Crystal, Symmetry, Case, Theory, Remark, Lowest phonon scattering resonance frequency (sharp or broad) from phase-shift analysis [THz]
3C-SiC, "F-43m, #216", "As_i defect, charge +1, 2 unpaired electrons", HSE06 (partly with r2SCAN force constants) + T-matrix, "not checked against measurements; the defect's scattering is probably a little low; a charged defect's resonance can depend on the cell's size; leaves out scattering by the defect's spin or reorientation; rough, as a distortion around the defect is nearly unstable", 4.0